DFT results

[PET-OMat-S (machine-learned potential)] WC-type tantalum arsenide: volume = 17.6 Å³ per atom
[LDA] YScN2 in P4/mmm, (110) surface, 4.7 Å film (remark: doubtful: it includes the strain energy of another functional's geometry): surface energy = 1.24 J/m²